Au-Cu compound AuCu2 in No. 164
functional: PBE+D3(BJ)
density of states within about 0.2 eV of the Fermi level: 0.288 states/eV per atom
mean Fermi velocity: 10.68 10⁵ m/s

C14 Cr2Hf, (10-10)-oriented surface, 8.6 Å slab
functional: DFT-PBEsol
density of states within about 0.2 eV of the Fermi level: 1.194 states/eV per atom

Ir, (111)-oriented surface, 11.2 Å slab
functional: DFT (r2SCAN)
density of states within about 0.2 eV of the Fermi level: 1.098 states/eV per atom

Ru-Ni-Al compound RuNiAl2 in No. 123
functional: LDA (VWN)
density of states within about 0.2 eV of the Fermi level: 0.347 states/eV per atom
mean Fermi velocity: 5.389 10⁵ m/s

IrO2 (iridium oxide) in No. 136, (110)-oriented surface, 6.3 Å slab
functional: r²SCAN+D3(BJ)
density of states within about 0.2 eV of the Fermi level: 0.569 states/eV per atom

tetragonal BCr
functional: revPBE
density of states within about 0.2 eV of the Fermi level: 0.546 states/eV per atom

pyrite-type PdSe2, (010)-oriented surface, 6.4 Å slab
functional: DFT-PBEsol
density of states within about 0.2 eV of the Fermi level: 0.249 states/eV per atom

NbO2 (niobium oxide) in No. 194, two-dimensional (2D) nanosheet, 2 ML
functional: DFT (r2SCAN)
density of states within about 0.2 eV of the Fermi level: 0.749 states/eV per atom

Co-Ag-Al compound CoAgAl2 in No. 99, (110)-oriented surface, 9.0 Å slab
functional: DFT-PBE
density of states within about 0.2 eV of the Fermi level: 0.620 states/eV per atom
largest spin moment on one atom: 0.571 μB

LaAu in Cmcm, (010) surface, 17.0 Å film
functional: vdW-DF
density of states within about 0.2 eV of the Fermi level: 1.034 states/eV per atom

HfTa2NbO8 (hafnium tantalum niobium oxide) in No. 44, (010)-oriented surface, 3.5 Å slab
functional: DFT (r2SCAN)
density of states within about 0.2 eV of the Fermi level: 0.358 states/eV per atom

C2SiV in No. 160, (11-20)-oriented surface, 9.3 Å slab
functional: DFT-PBE
density of states within about 0.2 eV of the Fermi level: 0.437 states/eV per atom

CrFeCoSi (chromium iron cobalt silicide) in No. 216, (110)-oriented surface, 6.0 Å slab
functional: DFT-PBE
remark: doubtful
density of states within about 0.2 eV of the Fermi level: 0.929 states/eV per atom
spin polarisation near the Fermi level: 16.82 %
largest spin moment on one atom: 2.371 μB

Ni-Cu compound NiCu, (100)-oriented film, film thickness ~8 Å, {111}-oriented with respect to the parent cubic axes, Pd in place of the outermost Cu
functional: WC
remark: doubtful
density of states within about 0.2 eV of the Fermi level: 1.395 states/eV per atom
largest spin moment on one atom: 0.576 μB

2H-S2Ta, two-dimensional (2D) nanosheet, 1-layer slab
functional: PBE+D3(BJ)
density of states within about 0.2 eV of the Fermi level: 0.744 states/eV per atom

NiCu2, (111) film, about 13 Å thick, with Pt for the outermost Cu
functional: DFT-PBEsol
density of states within about 0.2 eV of the Fermi level: 0.992 states/eV per atom
spin polarisation near the Fermi level: -55.16 %
largest spin moment on one atom: 0.737 μB

Gd-Pt compound GdPt3 in No. 221
functional: DFT-PBE
density of states within about 0.2 eV of the Fermi level: 0.667 states/eV per atom
mean Fermi velocity: 4.169 10⁵ m/s
spin polarisation near the Fermi level: -2.53 %
largest spin moment on one atom: 6.938 μB

ZrTe2 in P-3m1, sheet, 5 layers
functional: DFT (LDA)
density of states within about 0.2 eV of the Fermi level: 0.339 states/eV per atom

GeSiW in No. 107, (110)-oriented surface, 11.5 Å slab
functional: DFT-PBE
density of states within about 0.2 eV of the Fermi level: 0.616 states/eV per atom

MnSe2 (manganese selenide) in No. 205, (001)-oriented surface, 11.6 Å slab
functional: DFT (r2SCAN)
remark: not the ground state
density of states within about 0.2 eV of the Fermi level: 0.373 states/eV per atom
spin polarisation near the Fermi level: 28.09 %
largest spin moment on one atom: 3.566 μB

MgCuAl2 in Cmcm
functional: DFT-PBE
density of states within about 0.2 eV of the Fermi level: 0.275 states/eV per atom

Cu-Al compound Cu3Al in No. 59, (100)-oriented surface, 8.5 Å slab
functional: DFT-PBE
density of states within about 0.2 eV of the Fermi level: 0.398 states/eV per atom

Ti-Al compound TiAl2, (010)-oriented film, ~12 Å thick, outermost Al replaced by Co
functional: DFT-PBE
density of states within about 0.2 eV of the Fermi level: 0.922 states/eV per atom

Ge2Si2TiV in No. 22, (110)-oriented surface, 6.2 Å slab
functional: DFT-PBEsol
density of states within about 0.2 eV of the Fermi level: 0.614 states/eV per atom